According to r²SCAN+rVV10, Cs2NaInAt6 (Fm-3m, No. 225) has a Bader partial charge averaged over Cs sites of 0.85 e, a Bader partial charge averaged over Na sites of 0.84 e, a Bader partial charge averaged over In sites of 1.08 e and a Bader partial charge averaged over At sites of -0.60 e.
According to DFT-r2SCAN, Cu2HgO4 (I41/amd) has a Bader partial charge averaged over Cu sites of 1.31 e, a Bader partial charge averaged over Hg sites of 1.10 e and a Bader partial charge averaged over O sites of -0.93 e.
At the r²SCAN+rVV10 level, C6H4O2NI (P2_1, No. 4) shows a Bader partial charge averaged over C sites of 0.00 e, a Bader partial charge averaged over H sites of 0.11 e, a Bader partial charge averaged over O sites of -0.49 e, a Bader partial charge averaged over N sites of 0.38 e and a Bader partial charge averaged over I sites of 0.12 e.
At the DFT-r2SCAN level, Bi3AlSb2O11 (Pc, No. 7) shows a Bader partial charge averaged over Bi sites of 2.00 e, a Bader partial charge averaged over Al sites of 2.59 e, a Bader partial charge averaged over Sb sites of 3.07 e and a Bader partial charge averaged over O sites of -1.34 e.